crystal  space group  theory  result
BInTi3  No. 221  DFT-r2SCAN  avg. Bader charge (Ti) 1.27 e; avg. Bader charge (In) -1.45 e; avg. Bader charge (B) -2.36 e
NiPtY2  No. 11  DFT-r2SCAN  zz component of the Ni electric-field-gradient tensor in its principal axis system -3.48 ×10²¹ V/m²; asymmetry parameter of the electric field gradient at Ni 0.58; Ni quadrupolar coupling constant CQ (absolute value) 13.6 MHz; highest-frequency Ni NQR line 7.19 MHz
Fe2Se4Tl2U  No. 12  DFT-r2SCAN  Fe magnetic moment 3.10 Bohr magnetons; U magnetic moment -2.33 Bohr magnetons
AgSbO3 (silver metaantimonate)  No. 227  DFT-r2SCAN  avg. Bader charge (Ag) 0.69 e; avg. Bader charge (Sb) 3.13 e; avg. Bader charge (O) -1.28 e
Ba2H3I  P-3m1  DFT-r2SCAN  me* in the ab plane 0.50 m_0; me*[001] 0.49 m_0
Li3BiO(OH)4·2H2O  No. 2  DFT-HSE06  computed minimum vertical gap between the valence and conduction bands 5.65 eV; computed Eg^SOC 5.17 eV; computed lowest direct energy gap with spin–orbit effects 5.30 eV
AlCrRhTi  No. 216  DFT-r2SCAN  Al magnetic moment -0.03 Bohr magnetons
InMn4N2Zn  No. 187  DFT-r2SCAN  net magnetization 0.00 μ_B/atom
La5RuSn2  Pbam  DFT-r2SCAN  44 component of the elastic stiffness tensor in Voigt notation 34.1 GPa; 55 component of the elastic stiffness tensor in Voigt notation 19.9 GPa; 66 component of the elastic stiffness tensor in Voigt notation 24.7 GPa
Au4Ga3La2Mg  No. 115  DFT-r2SCAN  reflectivity at 450 nm 41 %; reflectivity at 550 nm 59 %; reflectivity at 633 nm 57 %; reflectivity at 650 nm 57 %
C8H14N4OS  No. 2  r²SCAN+rVV10  electron DOS effective mass 8.1 m_0; effective density of states at the conduction band edge at room temperature 5.7e+20 per cm³; gap to the next-higher conduction band 0.06 eV; mh* 11 m_0; hole DOS mass mdh 13 m_0; hole effective density of states (Nv) at room temperature 1.1e+21 per cm³
C2Hf4PSb  No. 187  DFT-r2SCAN  formation energy per atom -1.03 eV per atom